Calculated properties

| Formula | System | Functional | Remark | NQCC C_Q for Ga-71 [MHz] |
|---|---|---|---|---|
| underdense amorphous InGaZnO4 of density 4.75 g/cm³ | Ga atom (bonded to 4 O; 3.83 Å from the defect) at interstitial H (charge -1; as a hydroxyl; nearest metals Ga at 2.4 Å, In at 2.5 Å, Zn at 2.7 Å, In at 2.9 Å and In at 3.0 Å) | HSE06 on r2SCAN geometries | such values missed their lab check; a learned potential made the glass; metals trap two of the electrons, and in HSE06 such forms are almost never as stable as charge +1; the sign means little, as η is near 1 | 13.3 |